Formula  Case  Theory  Remark  Result
(3-dimethylaminopropyl)dimethylindium adsorbed on fluorinated bixbyite In2O3(111), with 10.1 F per nm²  molecularly adsorbed at 0.56 per nm²  r2SCAN+rVV10  partly dissociated, with a bond stretched by over 18%; one of several forms of this termination; a bond of the surface opens  Bader net charge on the adsorbed molecule or its fragments 0.63 e; ΔE_vac on adsorption -0.92 eV
cyclo[CCCHCHCH] adsorbed on Sc/Si-terminated ScSi(010) (axes c < a < b)  -  rev-vdW-DF2  -  net adsorbate charge (Bader partitioning of the electron density) -2.03 e; work function change upon adsorption at one adsorbate per 1.16 nm² 0.25 eV; top harmonic vibrational frequency of the adsorbed species 3092 cm⁻¹
adsorbed SiClCH3 on Si-terminated Mo3Si(110)  -  rev-vdW-DF2  -  net adsorbate charge (Bader partitioning of the electron density) -0.15 e; work function change upon adsorption at one adsorbate per 1.35 nm² -0.23 eV; top harmonic vibrational frequency of the adsorbed species 3038 cm⁻¹
NH2 adsorbed on Ru(0001) precovered with 1.3 PhEt per nm²  1.59 nm² cell, PhEt: ethylbenzene  rev-vdW-DF2  -  net adsorbate charge (Bader partitioning of the electron density) -0.36 e; change in work function due to adsorption -0.19 eV; top harmonic vibrational frequency of the adsorbed species 3406 cm⁻¹
CF3C(O)2CHC(CF3)O adsorbed on Cu(111)  -  rev-vdW-DF2  -  net adsorbate charge (Bader partitioning of the electron density) -1.86 e; work function change upon adsorption at one adsorbate per 1.41 nm² 0.45 eV; top harmonic vibrational frequency of the adsorbed species 3129 cm⁻¹
Si2H6 on O/Mo(110) at an O precoverage of 10.7 atoms/nm²  supercell area of 1.12 nm²  rev-vdW-DF2  the layer rearranges into a higher form than its reference, and a lower one may exist; an adsorbate has partly split; an adsorbed state may be short-lived; it may split as it lands; the layer has a lower arrangement that the search missed  net adsorbate charge (Bader partitioning of the electron density) -0.22 e; change in work function due to adsorption -0.20 eV; top harmonic vibrational frequency of the adsorbed species 2166 cm⁻¹
SiH2 adsorbed on the (010) surface of NiSi with mixed Ni/Si termination (lattice parameters b < a < c)  -  rev-vdW-DF2  -  net adsorbate charge (Bader partitioning of the electron density) -0.03 e; work function change upon adsorption at one adsorbate per 1.16 nm² -0.16 eV; top harmonic vibrational frequency of the adsorbed species 2101 cm⁻¹
benzotriazole adsorbed on fluorinated α-Al2O3(0001), with 15.3 bridging F per nm²  molecularly adsorbed at 0.73 per nm²  r2SCAN+rVV10  -  Bader net charge on the adsorbed molecule or its fragments 0.04 e; ΔE_vac on adsorption 0.02 eV
CCHCO adsorbed on Ir(111) precovered with 4.8 CH3C per nm²  1.03 nm² cell  rev-vdW-DF2  -  net adsorbate charge (Bader partitioning of the electron density) -0.64 e; change in work function due to adsorption 0.25 eV; top harmonic vibrational frequency of the adsorbed species 3024 cm⁻¹
HCHO on the Si(100)-(2×1):H surface, one H on every dimer atom  molecularly adsorbed at 0.85 per nm²  r2SCAN+rVV10  at best metastable, as a reacted form is lower in r2SCAN+rVV10  Bader net charge on the adsorbed molecule or its fragments -0.04 e; ΔE_vac on adsorption -0.44 eV
CHOH(ads) on Al-terminated CuAl2(001), θ phase  -  rev-vdW-DF2  -  net adsorbate charge (Bader partitioning of the electron density) -1.55 e; work function change upon adsorption at one adsorbate per 1.46 nm² -0.25 eV; top harmonic vibrational frequency of the adsorbed species 3551 cm⁻¹
SiMe3Cl adsorbed on θ-TaN(0001), with a full layer of NH in the places of the next N  molecularly adsorbed at 1.12 per nm²  r2SCAN+rVV10  an idealized termination  Bader net charge on the adsorbed molecule or its fragments -0.01 e; adsorbate-induced work function change -0.19 eV
NEt3 adsorbed on W(110), with half a layer of O in threefold hollows (2×1)  molecularly adsorbed at 0.88 per nm²  r2SCAN+rVV10  -  Bader net charge on the adsorbed molecule or its fragments 0.18 e; adsorbate-induced work function change -0.92 eV
Al(acac)(CH3) adsorbate on the (111) facet of nickel  acac: acetylacetonate  rev-vdW-DF2  -  net adsorbate charge (Bader partitioning of the electron density) 0.11 e; work function change upon adsorption at one adsorbate per 0.85 nm² -1.03 eV; top harmonic vibrational frequency of the adsorbed species 3028 cm⁻¹
GaI3-adsorbed α-cristobalite SiO2 (101) surface, 4.9 single silanol groups/nm²  molecularly adsorbed at 0.61 per nm²  r2SCAN+rVV10  -  Bader net charge on the adsorbed molecule or its fragments 0.01 e; ΔE_vac on adsorption 0.32 eV
adsorbed RhCl on Rh(211)  -  rev-vdW-DF2  -  net adsorbate charge (Bader partitioning of the electron density) -0.28 e; work function change upon adsorption at one adsorbate per 1.07 nm² -0.03 eV; top harmonic vibrational frequency of the adsorbed species 251 cm⁻¹